When tetragonal Mg₄Cu₃Au [#123] is calculated with DFT (r2SCAN), the spectral width of the hyperbolic regime is 0.00 eV and the avg. Im ε_inter for λ from 800 to 2500 nm is 23.